DFT results

According to r²SCAN, Ni$_2$Pd$_3$Au (space group P4/mmm) has a magnetic polarization J of 0.37 T and a P(E$_F$) of -73 %.

According to r2SCAN+rVV10, C$_8$H$_{14}$CdO$_{12}$ (space group P$\bar{1}$) has a distance between the nearest hydrogen and oxygen atoms of 0.98 Å, a distance between the nearest hydrogen and carbon atoms of 1.09 Å, a distance between the nearest carbon and oxygen atoms of 1.24 Å and a distance between the nearest cadmium and oxygen atoms of 2.24 Å.

At the r²SCAN level, Mg$_4$Pd$_7$Ga$_6$ (space group Im$\bar{3}$m) shows an unsigned quadrupole coupling constant (QCC) of Ga of 11.9 MHz and a highest nuclear quadrupole resonance frequency of gallium of 5.93 MHz.

According to r²SCAN, Ni$_3$Ir$_7$ (space group C2/m) has a net magnetic moment μ of 0.49 Bohr magnetons per atom.

According to r²SCAN, Ba$_2$AlSn$_3$ (space group Cm) has an ε$_2$^inter(0.5 eV) of 13, an ε$_2$^inter(0.75 eV) of 11, an ε$_2$^inter(1 eV) of 9.1, an ε$_2$^inter(1.25 eV) of 8.2, an ε$_2$^inter(1.5 eV) of 11 and an ε$_2$^inter(2 eV) of 16.

At the r2SCAN+rVV10 level, K$_2$S (space group P6$_3$/mmc) shows a distance between the nearest potassium and sulfur atoms of 3.03 Å and a K–K nearest-neighbor distance of 3.48 Å.

At the r²SCAN level, CaZnP (space group C2/m) shows an energy separation between the two highest valence bands of 0.76 eV.

According to r²SCAN, La$_2$RhPd$_3$P$_4$ (space group P$\bar{4}$m2) has a free-carrier plasma energy without interband screening of 3.44 eV, a smallest principal Drude plasma energy ħω_p of 2.42 eV, a lowest plasmon frequency of 16.45 eV, a total solar absorptance of an opaque surface of 47 %, a light transmittance τ$_v$ of a 10 nm layer of 31 % and a width of the hyperbolic frequency range of 0.00 eV.

According to r²SCAN, YMg$_6$Zn$_6$ (space group Immm) has a Zn–Zn nearest-neighbor distance of 2.66 Å, a distance between the nearest magnesium and zinc atoms of 2.77 Å, a Mg–Mg nearest-neighbor distance of 2.85 Å and a distance between the nearest yttrium and magnesium atoms of 3.24 Å.

At the r2SCAN+U level, Co$_2$P$_2$O$_7$ (space group P2$_1$/c) shows a band gap pressure coefficient of -7.9 meV/GPa, a computed band-gap deformation potential dE_g/d ln V of 0.91 eV, a computed change in the smallest direct energy gap per unit volumetric strain of 1.38 eV, a logarithmic volume derivative of the magnetic moment of 0.03 and a bulk modulus of 116 GPa.

According to r2SCAN shifted to the HSE06 gap, ordered NbSI$_{0.5}$Cl$_{0.5}$ (space group Imm2) has a real part of the refractive index for E ∥ a at 589 nm of 4.52, a refractive index at 589 nm for light polarized along b of 2.80 and a refractive index along the c axis at 589 nm of 2.98.

At the r²SCAN level, Rb$_2$K$_2$PdO$_4$ (space group C2/m) shows an E$_{hull}$ of 36 meV/atom, a crystal binding energy relative to isolated atoms of 3.20 eV/atom and a mass per unit volume of 3.97 g/cm3.